Relaxed structures from a DFT study of these cases:
- an inhibitor layer of (dimethylamino)trimethylsilane (bound by SiMe3(NMe2) → SiC5H14N* + ½ H2) on bare Ru(10-10)
- a full inhibitor layer of (dimethylamino)trimethylsilane (bound by SiMe3(NMe2) → SiC5H14N* + ½ H2) on bare Ru(10-10)

They can include metastable forms and reference structures, such as a clean host or a free molecule. Learned potentials proposed many of the starting structures, and made any amorphous part.

A slab (C5H14NRu64Si, net moment 2.9 μB), relaxed in r2SCAN+rVV10 with the first 32 atoms held:
85
Lattice="10.788 0 0 -5.394 8.5036 0 0 0 25" pbc="T T F"
Ru 0 1.063 6
Ru 2.697 1.063 6
Ru 5.394 1.063 6
Ru 8.091 1.063 6
Ru -2.697 5.315 6
Ru 0 5.315 6
Ru 2.697 5.315 6
Ru 5.394 5.315 6
Ru -1.349 3.189 6.779
Ru 1.349 3.189 6.779
Ru 4.046 3.189 6.779
Ru 6.743 3.189 6.779
Ru -4.045 7.441 6.779
Ru -1.348 7.441 6.779
Ru 1.349 7.441 6.779
Ru 4.046 7.441 6.779
Ru 1.349 1.063 8.336
Ru 4.045 1.063 8.336
Ru 6.743 1.063 8.336
Ru 9.44 1.063 8.336
Ru -1.349 5.315 8.336
Ru 1.349 5.315 8.336
Ru 4.046 5.315 8.336
Ru 6.743 5.315 8.336
Ru 0 3.189 9.114
Ru 2.697 3.189 9.114
Ru 5.394 3.189 9.114
Ru 8.091 3.189 9.114
Ru -2.697 7.441 9.114
Ru 0 7.441 9.114
Ru 2.697 7.441 9.114
Ru 5.394 7.441 9.114
Ru -0.005 1.065 10.702
Ru 2.701 1.067 10.7
Ru 5.393 1.062 10.704
Ru 8.091 1.059 10.7
Ru -2.698 5.31 10.698
Ru 0.001 5.318 10.707
Ru 2.693 5.318 10.706
Ru 5.393 5.312 10.698
Ru -1.349 3.192 11.468
Ru 1.351 3.188 11.464
Ru 4.042 3.191 11.47
Ru 6.743 3.176 11.462
Ru -4.043 7.438 11.477
Ru -1.344 7.441 11.474
Ru 4.037 7.44 11.467
Ru 1.348 7.464 11.511
Ru 1.347 1.073 13.007
Ru 4.015 1.071 12.991
Ru 9.463 1.065 12.984
Ru -1.351 5.295 13.001
Ru 1.35 5.312 13.008
Ru 4.039 5.306 13.004
Ru 6.74 5.305 13.002
Ru 6.749 1.094 13.063
Ru 0.019 3.192 13.693
Ru 2.68 3.193 13.701
Ru 5.375 3.207 13.732
Ru 8.115 3.214 13.732
Ru -2.722 7.436 13.671
Ru -0.036 7.441 13.71
Ru 2.73 7.43 13.742
Ru 5.419 7.435 13.675
C 6.765 1.884 15.095
H 5.844 2.425 15.518
H 7.664 2.464 15.514
H -0.5 7.052 15.546
N 2.741 7.741 15.919
H 9.58 0.797 15.963
H 4.854 7.656 16.044
Si 6.754 0.372 16.208
H 1.647 5.948 16.225
H 4.309 0.084 16.277
C -0.235 7.901 16.254
H 3.396 5.787 16.35
C 4.027 8.305 16.38
C 2.549 6.432 16.594
H -0.232 7.34 17.197
H 4.064 8.346 17.476
H 2.494 6.563 17.683
C 6.967 1.012 17.964
H 7.821 1.686 18.058
H 6.075 1.579 18.245
H 7.085 0.209 18.696

A slab (C10H28N2Ru64Si2, net moment 0.4 μB), relaxed in r2SCAN+rVV10 with the first 32 atoms held:
106
Lattice="10.788 0 0 -5.394 8.5036 0 0 0 25" pbc="T T F"
Ru 0 1.063 6
Ru 2.697 1.063 6
Ru 5.394 1.063 6
Ru 8.091 1.063 6
Ru -2.697 5.315 6
Ru 0 5.315 6
Ru 2.697 5.315 6
Ru 5.394 5.315 6
Ru -1.349 3.189 6.779
Ru 1.349 3.189 6.779
Ru 4.046 3.189 6.779
Ru 6.743 3.189 6.779
Ru -4.045 7.441 6.779
Ru -1.348 7.441 6.779
Ru 1.349 7.441 6.779
Ru 4.046 7.441 6.779
Ru 1.349 1.063 8.336
Ru 4.045 1.063 8.336
Ru 6.743 1.063 8.336
Ru 9.44 1.063 8.336
Ru -1.349 5.315 8.336
Ru 1.349 5.315 8.336
Ru 4.046 5.315 8.336
Ru 6.743 5.315 8.336
Ru 0 3.189 9.114
Ru 2.697 3.189 9.114
Ru 5.394 3.189 9.114
Ru 8.091 3.189 9.114
Ru -2.697 7.441 9.114
Ru 0 7.441 9.114
Ru 2.697 7.441 9.114
Ru 5.394 7.441 9.114
Ru -0.002 1.056 10.703
Ru 2.698 1.068 10.704
Ru 5.391 1.068 10.707
Ru 8.09 1.061 10.702
Ru -2.699 5.32 10.706
Ru -0.006 5.315 10.707
Ru 2.697 5.305 10.703
Ru 5.391 5.316 10.701
Ru 1.346 3.194 11.447
Ru 4.026 7.432 11.445
Ru -1.349 3.189 11.484
Ru 4.056 3.193 11.461
Ru 6.736 3.188 11.472
Ru -4.063 7.441 11.484
Ru -1.347 7.445 11.483
Ru 1.344 7.433 11.486
Ru 9.454 1.046 12.993
Ru 1.359 1.102 12.985
Ru 4.038 1.089 12.996
Ru 6.75 1.063 12.994
Ru -1.353 5.325 13.014
Ru 1.354 5.286 13.008
Ru 4.064 5.302 13.004
Ru 6.743 5.298 13.003
Ru -0.018 3.19 13.692
Ru 8.119 3.179 13.683
Ru 0.004 7.442 13.696
Ru 2.686 7.431 13.703
Ru 5.441 7.446 13.724
Ru -2.736 7.453 13.692
Ru 2.701 3.215 13.79
Ru 5.423 3.162 13.767
C -4.421 7.805 15.625
H 2.926 8.27 15.584
H 1.557 0.232 15.688
H 5.161 0.18 15.696
C 2.651 2.891 15.872
N 5.609 3.129 16.002
H 7.728 3.119 15.982
H 6.408 5.072 16
H 3.161 6.501 15.971
H -3.796 6.981 16.003
H 6.97 1.505 16.069
H 1.804 2.243 16.123
H 4.661 5.006 16.236
H -0.702 1.969 16.272
H 2.411 3.882 16.287
C 6.891 2.534 16.413
C 3.238 7.523 16.36
C 5.604 4.525 16.492
H -1.745 8.314 16.53
C 4.557 0.414 16.587
Si 4.173 2.245 16.687
Si 4.969 8.067 16.865
C -0.571 1.403 17.205
H 2.492 7.637 17.153
H 5.117 0.098 17.473
H 7.018 2.577 17.504
H 5.754 4.561 17.577
H 0.313 1.795 17.714
H 9.352 1.604 17.844
H -3.435 7.904 18.233
N 5.381 7.188 18.304
C 4.106 2.621 18.531
H 3.788 3.644 18.739
H 3.525 6.288 18.678
C -4.132 7.448 18.94
H 3.369 1.951 18.985
H 5.057 2.445 19.044
C 4.428 6.59 19.209
H -3.676 6.515 19.299
H 4.855 5.691 19.672
H -4.225 8.123 19.804
H 4.133 7.265 20.029

A slab (C15H42N3Ru64Si3, net moment 0.6 μB), relaxed in r2SCAN+rVV10 with the first 32 atoms held:
127
Lattice="10.788 0 0 -5.394 8.5036 0 0 0 25" pbc="T T F"
Ru 0 1.063 6
Ru 2.697 1.063 6
Ru 5.394 1.063 6
Ru 8.091 1.063 6
Ru -2.697 5.315 6
Ru 0 5.315 6
Ru 2.697 5.315 6
Ru 5.394 5.315 6
Ru -1.349 3.189 6.779
Ru 1.349 3.189 6.779
Ru 4.046 3.189 6.779
Ru 6.743 3.189 6.779
Ru -4.045 7.441 6.779
Ru -1.348 7.441 6.779
Ru 1.349 7.441 6.779
Ru 4.046 7.441 6.779
Ru 1.349 1.063 8.336
Ru 4.045 1.063 8.336
Ru 6.743 1.063 8.336
Ru 9.44 1.063 8.336
Ru -1.349 5.315 8.336
Ru 1.349 5.315 8.336
Ru 4.046 5.315 8.336
Ru 6.743 5.315 8.336
Ru 0 3.189 9.114
Ru 2.697 3.189 9.114
Ru 5.394 3.189 9.114
Ru 8.091 3.189 9.114
Ru -2.697 7.441 9.114
Ru 0 7.441 9.114
Ru 2.697 7.441 9.114
Ru 5.394 7.441 9.114
Ru -0.005 1.05 10.703
Ru 2.698 1.06 10.698
Ru 5.397 1.063 10.703
Ru 8.094 1.056 10.708
Ru -2.703 5.314 10.708
Ru 0 5.327 10.698
Ru 2.701 5.315 10.714
Ru 5.391 5.313 10.702
Ru -1.343 3.182 11.472
Ru 1.344 3.199 11.468
Ru 4.062 3.195 11.482
Ru 6.743 3.176 11.471
Ru -4.064 7.438 11.482
Ru -1.337 7.445 11.465
Ru 1.359 7.447 11.456
Ru 4.029 7.439 11.452
Ru 9.441 1.018 13.015
Ru 1.346 1.08 12.976
Ru 4.052 1.072 12.991
Ru 6.73 1.055 13.009
Ru -1.347 5.314 12.985
Ru 1.333 5.35 12.995
Ru 6.719 5.282 12.987
Ru 4.06 5.364 13.008
Ru -0.003 3.193 13.662
Ru 2.69 3.187 13.678
Ru 8.122 3.191 13.7
Ru -2.728 7.427 13.651
Ru 5.396 3.129 13.806
Ru -0.05 7.45 13.757
Ru 2.671 7.41 13.819
Ru 5.475 7.477 13.782
H 2.181 2.176 15.613
H -2.993 7.231 15.572
C -4.102 7.48 15.61
H 8.502 3.139 15.686
H 2.186 4.62 15.691
H 5.384 4.892 15.688
C 5.137 3.828 15.819
C -0.46 7.103 15.81
H 7.746 4.77 15.855
H -1.202 6.309 15.928
H 6.594 0.775 15.983
H 8.323 1.085 15.957
H 3.608 1.215 16.023
H 4.047 3.823 15.965
H -0.454 1.802 16.138
H 6.295 6.558 16.064
N 2.417 7.545 16.053
H 0.578 4.176 16.232
H 4.481 7.701 16.333
H -0.878 8.011 16.253
C 7.552 0.458 16.397
C 2.665 1.585 16.417
C 8.252 3.987 16.422
C 1.463 4.761 16.501
H 3.844 6.067 16.522
H -1.55 4.357 16.715
Si 1.044 6.56 16.693
C 3.655 7.119 16.723
Si 1.354 0.342 16.902
C -0.11 1.474 17.127
H 2.857 2.271 17.242
H 1.882 4.346 17.422
H 7.553 0.591 17.486
Si 5.765 3.479 17.537
N 7.506 3.549 17.55
H 9.839 1.036 17.659
H 0.215 2.364 17.672
H -2.595 6.507 17.715
H 5.136 1.032 17.752
H 3.595 7.277 17.808
C 5.233 1.897 18.405
H 5.491 5.826 18.413
N -3.797 8.07 18.442
C 0.951 6.808 18.558
C -2.765 7.071 18.633
H 4.051 4.844 18.733
C 5.145 4.829 18.698
C 8.236 3.26 18.768
H -1.66 3.891 18.84
H 4.275 2.04 18.911
H 8.562 2.215 18.853
H 0.176 6.13 18.93
H -1.808 7.516 18.944
H 0.679 7.814 18.876
H 1.882 6.525 19.058
H 5.967 1.653 19.18
H -3.067 6.355 19.409
H 0.503 0.975 19.558
H 7.614 3.48 19.64
C 1.307 0.251 19.687
H 5.491 4.634 19.718
H 2.185 0.782 20.091
H -4.405 8.031 20.448

A slab (C5H14NRu64Si, net moment 0.1 μB), relaxed in r2SCAN+rVV10 with the first 32 atoms held:
85
Lattice="10.788 0 0 -5.394 8.5036 0 0 0 25" pbc="T T F"
Ru 0 1.063 6
Ru 2.697 1.063 6
Ru 5.394 1.063 6
Ru 8.091 1.063 6
Ru -2.697 5.315 6
Ru 0 5.315 6
Ru 2.697 5.315 6
Ru 5.394 5.315 6
Ru -1.349 3.189 6.779
Ru 1.349 3.189 6.779
Ru 4.046 3.189 6.779
Ru 6.743 3.189 6.779
Ru -4.045 7.441 6.779
Ru -1.348 7.441 6.779
Ru 1.349 7.441 6.779
Ru 4.046 7.441 6.779
Ru 1.349 1.063 8.336
Ru 4.045 1.063 8.336
Ru 6.743 1.063 8.336
Ru 9.44 1.063 8.336
Ru -1.349 5.315 8.336
Ru 1.349 5.315 8.336
Ru 4.046 5.315 8.336
Ru 6.743 5.315 8.336
Ru 0 3.189 9.114
Ru 2.697 3.189 9.114
Ru 5.394 3.189 9.114
Ru 8.091 3.189 9.114
Ru -2.697 7.441 9.114
Ru 0 7.441 9.114
Ru 2.697 7.441 9.114
Ru 5.394 7.441 9.114
Ru 0 1.065 10.702
Ru 2.701 1.073 10.7
Ru 5.396 1.067 10.702
Ru 8.09 1.063 10.702
Ru -2.698 5.312 10.703
Ru 0 5.312 10.704
Ru 2.699 5.303 10.699
Ru 5.396 5.311 10.702
Ru 4.06 3.19 11.448
Ru -1.35 3.189 11.494
Ru 1.35 3.189 11.467
Ru 6.737 3.188 11.477
Ru -4.042 7.444 11.462
Ru -1.349 7.445 11.461
Ru 1.348 7.438 11.464
Ru 4.043 7.437 11.46
Ru 1.346 1.07 13.005
Ru 4.039 1.095 12.999
Ru 6.736 1.065 13.006
Ru 9.438 1.053 13.012
Ru -1.351 5.324 13.013
Ru 1.352 5.308 13.007
Ru 4.035 5.29 13.005
Ru 6.74 5.312 13.005
Ru -0.012 3.19 13.697
Ru 8.105 3.182 13.697
Ru -2.705 7.445 13.678
Ru 0.008 7.44 13.684
Ru 2.699 7.435 13.682
Ru 5.393 7.44 13.682
Ru 2.681 3.182 13.772
Ru 5.401 3.191 13.776
H 4.796 0.372 15.79
C 2.463 3.174 15.865
H 6.325 5.275 15.93
H 7.58 3.24 16.042
N 5.464 3.343 16.003
H 4.568 5.263 16.113
H 6.754 1.665 16.181
H 1.618 2.538 16.168
H 2.237 4.2 16.177
C 5.491 4.767 16.42
C 6.712 2.711 16.478
H 3.248 0.195 16.61
C 4.221 0.693 16.666
Si 3.975 2.543 16.716
H 5.611 4.843 17.507
H 4.733 0.341 17.565
H 6.809 2.795 17.569
C 3.925 3.02 18.535
H 3.657 4.066 18.691
H 3.154 2.412 19.016
H 4.864 2.822 19.06
